* diffusion of the pair of substitutional Si and a vacancy on Al sites along the Σ5 (210)[001] symmetric tilt grain boundary in L12 Al3Sc: RPBE (remark: not checked against measurements) segregation energy relative to the same defect in bulk Al3Sc (negative = favourable) -1.17 eV
* amorphous Al2SiO5, reaction Al-O + HCl → Al-Cl + H-O of one molecule with one Al-O bond, at one 1.81 Å bond picked as typical, with the attacked Al bonded to 4 O, and the leaving O to 1 Si and 2 Al at angles of 112° and 122° to the bond: r2SCAN+rVV10 (remark: a learned potential made the glass; other bonds change too) zero-point energy correction to the pre-reaction complex energy (relative to the free gas and the empty glass) 0.06 eV, ZPE correction to the TS energy (relative to the gas-phase molecule and the empty glass) 0.01 eV, zero-point energy correction to the reaction energy (relative to the free gas and the empty glass) 0.14 eV
* the reaction CHC(O)CHC(O)O* → CC(O)CHC(O)O* + H* on Pt(111): harmonic transition-state theory on RPBE//rev-vdW-DF2 log₁₀ of the forward rate constant k_f (s⁻¹) at 200 °C 4.3, log₁₀ of the forward rate constant k_f (s⁻¹) at 300 °C 5.8, log₁₀ of the forward rate constant k_f (s⁻¹) at 400 °C 6.9, log10 of the reverse rate constant in s⁻¹ at 300 °C, per site at unit coverages 5.3
* baddeleyite-type HfO2, hydrogen interstitial complexed with a substitutional yttrium impurity at the hafnium site, charge -1, spin 1/2, about C1 symmetry, nucleus: Hf with 7 O at 2.04 to 2.26 Å, 5.64 Å from the atom with the most spin: HSE06 (remark: hardly checked against measurements for such a metal; this charge is never the stable one; the orbital term is left out, and may be large; the isotropic part lacks core polarization) Hf-177 isotropic HFCC 16.1 MHz, axial part (A∥ − A_iso)/2 of the ¹⁷⁷Hf hyperfine tensor -0.40 MHz